Calculated properties

tetragonal Sr₂GaO₃H [I4mm, no. 107] by MACE-MPA-0 (machine-learned potential) (remark: without LO-TO splitting) => maximum zone-center phonon frequency (no LO-TO splitting) 885 cm^-1
tetragonal FePtCu₂ [P4mm, no. 99], with the lattice vectors of FeNiCu₂ by PET-OMat-S (machine-learned potential) (remark: without LO-TO splitting) => maximum zone-center phonon frequency (no LO-TO splitting) 299 cm^-1
MgYZn2Pb [I-4m2] by HSE06 (remark: without LO-TO splitting) => maximum zone-center phonon frequency (no LO-TO splitting) 255 cm^-1
rhombohedral Na₂PbSnCl₆ [R3, no. 146] by r2SCAN (remark: without LO-TO splitting) => maximum zone-center phonon frequency (no LO-TO splitting) 232 cm^-1
Ta2VC3 [P4/nmm] by HSE06 (remark: without LO-TO splitting) => maximum zone-center phonon frequency (no LO-TO splitting) 771 cm^-1
D019 Fe₃Sn, +2.4% biaxial strain in (0001), no Poisson relaxation by r2SCAN (remark: without LO-TO splitting) => maximum zone-center phonon frequency (no LO-TO splitting) 254 cm^-1
rhombohedral Na₂InYI₆ [R3, no. 146], with the lattice vectors of Na₂InBiI₆ by PET-OMAD-S (machine-learned potential) (remark: without LO-TO splitting) => maximum zone-center phonon frequency (no LO-TO splitting) 157 cm^-1
orthorhombic Rh₂CdCu₃ [Cmmm, no. 65], with the lattice vectors of Rh₂CdZn₃ by PBEsol (remark: without LO-TO splitting) => maximum zone-center phonon frequency (no LO-TO splitting) 211 cm^-1
orthorhombic Zr₃AgAu₅Al₃ [Imm2, no. 44] by PET-OMat-S (machine-learned potential) (remark: without LO-TO splitting) => maximum zone-center phonon frequency (no LO-TO splitting) 235 cm^-1
orthorhombic iron diarsenide (FeAs₂) [Pnnm, no. 58], pressure: 8 GPa by PET-OMAD-S (machine-learned potential) (remark: without LO-TO splitting) => maximum zone-center phonon frequency (no LO-TO splitting) 359 cm^-1
tetragonal MgSc₂Cd [P4/mmm, no. 123] by PBEsol (remark: without LO-TO splitting) => maximum zone-center phonon frequency (no LO-TO splitting) 273 cm^-1
Nb2FePtSn2 [I-42d], -1.5% biaxial strain in the (100) plane by PBEsol (remark: without LO-TO splitting) => maximum zone-center phonon frequency (no LO-TO splitting) 284 cm^-1